DFT results

compound; symmetry; system; functional; remark; result
Ti4CdAlC2; P-6m2; neutral Al vacancy, 32-atom cell, from the pure elements; PBE; doubtful: it includes the strain energy of another functional's geometry; formation energy 2.92 eV
(11-20) CuPt-ordered InSb0.5As0.5 surface; R3m; t_film = 4.4 Å; WC; -; ionization potential 4.91 eV
Ge2SiC; R3m; Ga(Si) center, sublattice concentration 1/7; PBE; doubtful: it includes the strain energy of another functional's geometry; substitution energy 0.27 eV
In3GaAs3P; Amm2; -; PBE+D3(BJ); -; volume 26.4 Å³/atom